Computed values

[r2SCAN+rVV10] am-HfO₂ with a surface OH concentration of 6.7 per nm², surface O atom (bonded to 3 Hf; 3.8 Å below the adsorbate-free surface's top heavy atom) beside reacted Al(NMe2)3 (turned into C6H19AlN3 (with H from the slab, on Hf and O)), adsorption density 0.84 nm⁻² (remark: one small patch, and a learned potential made the glass; other products may be lower): shortest O–Hf bond length = 1.97 Å, max. O-Hf bond distance = 2.23 Å